According to DD-r²SCANH with spin-orbit coupling, MoCaSrBaO6 (F-43m) has a computed band-gap energy of 4.27 eV.